First-principles data

SiH2(NMe2)2 adsorbed on Ir(111), with a quarter layer of O in fcc hollows (2×2), molecular adsorption, coverage 0.98 nm⁻² / vdW-DF2 (remark: at best metastable, as a reacted form is lower in r2SCAN+rVV10) / d_min(H_ads-Ir_surf): 1.77 angstrom